Calculated properties

When a nearest-neighbor Mn_Ga–Sn_Ga pair in alpha-gallium nitride (charge 0, spin 5/2, about C1 symmetry, nucleus: Ga with 4 N at 1.91 to 1.96 Å, 3.19 Å from the atom with the most spin) is calculated with PBEsol on HSE06 geometries, the ⁶⁹Ga nuclear quadrupole coupling eQV_zz/h is -8.57 MHz and the Voronoi spin population of the atom is 0.011 electrons.